## LiTl2FeCl6 in P-3m1, No. 164
r2SCAN+U+rVV10 results
density: 4.75 g/cm3
energy relative to competing phases: -9 meV per atom

## Ba2CoF6 in Fm-3m, No. 225
DFT-r2SCAN results
computed smallest direct gap: 1.79 eV